DFT results

According to r2SCAN on HSE06 geometries, Ti on Hf's site next to a vacancy of O in HfO2 (Pca21) (charge -1, spin 1/2, on the O site with 4 Hf at a mean 2.18 Å, about C1 symmetry, nucleus: O with 1 Ti at 1.99 Å and 2 Hf at 2.06 to 2.10 Å, 1.99 Å from the atom with the most spin) (remark: the electron may be partly the host's own) has a quadrupole coupling eQVzz/h of ¹⁷O of 1.56 MHz and a net spin on the atom (in its Voronoi cell) of -0.002 electrons.

According to r2SCAN on HSE06 geometries, a pair made of a Mg-on-Al substitution and an Y-on-Al substitution (Mg_Al–Y_Al) in sapphire (Al2O3) (charge +1, spin 1, about C1 symmetry, nucleus: O with 3 Al at 1.89 to 1.95 Å, 1 O at 2.16 Å and 1 Mg at 2.41 Å, 2.76 Å from the atom with the most spin) has a quadrupole coupling eQVzz/h of ¹⁷O of -8.16 MHz and a net spin on the atom (in its Voronoi cell) of 0.551 electrons.